α-cristobalite SiO2(101) with 4.9 single silanols per nm², band of the O-H stretch of OH bonded to Hf (the 3rd highest in wavenumber of 3 such; one mode per cell) at the reacting site before the step Hf-O-H* + SiCl4 → Hf-O-SiCl3* + HCl (earlier: HfCl4 binds at O-H and loses Cl as HCl, then H2O replaces the grafted group's Cl with OH, releasing HCl (three times)), 1.6 nm² cell | DFT (PBEsol) | ⟨d⟩ of the stretching bonds: 0.973 Å